Computed values

Compound & Space group & Case & Theory & Specific surface energy [J m-2] \\
\hline
Zr$_2$Sc$_3$KS$_6$ & P$\bar{3}$m1, no. 164 & (01$\bar{1}$3) face & r2SCAN & 0.59 \\
β-selenious anhydride & Pmc2$_1$, no. 26 & (010) face & r²SCAN+rVV10 & 0.44 \\